According to bond-order (force field), trigonal Cd$_{2}$SeTe in P3m1 ((0001) biaxial strain, ε$_{∥}$ = +3%, ε$_{⊥}$ = 0) (remark: without LO-TO splitting) has a maximum zone-center phonon frequency (no LO-TO splitting) of 200 cm-1.

According to LAK, cubic PdSi in P2$_{1}$3 (cell parameters taken from CoSi) has a near-Fermi-level density of states (DOS, window half-width ≈ 0.2 eV) of 0.276 states/eV per atom.